DFT results

| Formula | System | Functional | Remark | Isotropic ⁶⁷Zn hyperfine coupling [MHz] | Principal ⁶⁷Zn hyperfine value (smallest in size) [MHz] | Principal ⁶⁷Zn hyperfine value (middle in size) [MHz] | Principal ⁶⁷Zn hyperfine value (largest in size) [MHz] |
|---|---|---|---|---|---|---|---|
| amorphous InGaZnO4 of low density (5.24 g/cm³) | Zn atom (neighbours O at 1.90, 1.95, 2.07 and 2.11 Å; H at 1.77 Å; nearest metal Ga at 2.91 Å; 1.77 Å from the defect) at interstitial H (charge 0; as H on metal; nearest metals Zn at 1.8 Å, In at 2.4 Å, Zn at 2.6 Å, In at 2.7 Å and Zn at 2.8 Å) | LAK on r2SCAN geometries | a learned potential made the glass; the structure isn't a minimum in HSE06; the isotropic part lacks core polarization; this form is never the stable one in HSE06 | -78.4 | -63.5 | -71.9 | -99.8 |
| Ga-Zn-O in the amorphous phase (Ga:Zn at. ratio 1:2) | Zn atom (neighbours O at 1.94, 1.96, 1.98, 2.11 and 2.44 Å; nearest metal Zn at 2.69 Å; 4.85 Å from the defect) at an O vacancy (charge +1; the missing O was bonded to 1 Ga and 2 Zn; nearest metals Zn at 1.4 Å, Ga at 1.8 Å, Zn at 3.0 Å, Zn at 3.3 Å and Ga at 3.4 Å) | LAK on r2SCAN geometries | not checked against measurements; a learned potential made the glass; the isotropic part lacks core polarization; this form is never the stable one in HSE06 | 13.1 | 12.1 | 12.4 | 14.8 |
| Ga-Zn-O in the amorphous phase (Ga:Zn at. ratio 1:5) | Zn atom (neighbours O at 1.98, 2.02, 2.07 and 2.11 Å; H at 1.78 Å; nearest metal Zn at 2.94 Å; 1.78 Å from the defect) at interstitial H (charge 0; as H on metal; nearest metals Zn at 1.7 Å, Zn at 1.8 Å, Zn at 3.1 Å, Zn at 3.3 Å and Ga at 3.3 Å) | LAK on r2SCAN geometries | a learned potential made the glass; the structure isn't a minimum in HSE06; the isotropic part lacks core polarization; this form is never the stable one in HSE06 | -38.7 | -31.8 | -32.5 | -51.7 |
| amorphous In-Ga-Zn oxide (In:Ga:Zn = 1:3:6) | Zn atom (neighbours O at 1.96, 2.00, 2.12 and 2.16 Å; H at 1.72 Å; nearest metal Zn at 3.16 Å; 1.72 Å from the defect) at interstitial H (charge 0; as H on metal; nearest metals Zn at 1.7 Å, Zn at 1.7 Å, Ga at 2.5 Å, Zn at 2.9 Å and In at 3.4 Å) | HSE06 on r2SCAN geometries | a learned potential made the glass; the structure isn't a minimum in HSE06; the isotropic part lacks core polarization; this form is never the stable one in HSE06 | -15.8 | 2.5 | -21.1 | -28.9 |
| Ga-Zn-O in the amorphous phase (Ga:Zn at. ratio 1:1) | Zn atom (neighbours O at 1.92, 1.93, 1.97 and 2.02 Å; nearest metal Ga at 2.93 Å; 4.9 Å from the defect) at an O vacancy holding one H (charge 0; as H on metal; the missing O was bonded to 2 Ga and 1 Zn; nearest metals Ga at 1.9 Å, Ga at 1.9 Å, Zn at 2.0 Å, Ga at 3.6 Å and Ga at 3.6 Å) | LAK on r2SCAN geometries | not checked against measurements; a learned potential made the glass; it may ionize in a larger cell; the isotropic part lacks core polarization; this form is never the stable one in HSE06 | 15.4 | 14.4 | 15.1 | 16.7 |